[PBEsol ΔSCF on r²SCAN+rVV10 geometries] bare Co(0001), surface Co atom (bonded to 9 Co, and to F of the adsorbate; level with the adsorbate-free surface's top heavy atom; one of 6 alike) beside reacted NF3 (split into N (on Co) and 3 × F (on Co)), coverage 1.19 per nm² (remark: its lab check passed, but had no case like this; other products may be lower; about the mean of a spin-split line): ΔEB(Co 2p3/2) relative to the substrate line = -0.17 eV